| formula | symmetry | system | theory | result |
|---|---|---|---|---|
| CaCuOS | Pmmm | - | DFT (PBEsol) | unit-cell parameter a 3.634 Å; unit-cell edge length b 4.010 Å; lattice parameter c 4.395 Å; theoretical density 3.933 g/cm^3; mean nearest-neighbour distance 2.228 Å |
| Nb2TaSrO6 | Amm2 | under biaxial strain of -3% in the (100) plane, other dimensions fixed | r2SCAN meta-GGA | electronic density of states near the Fermi level (within about 0.2 eV) 0.320 states/eV per atom; elastic strain energy 38.32 meV atom⁻¹; average in-plane stress (σxx + σyy)/2 (tensile > 0) -16.90 GPa |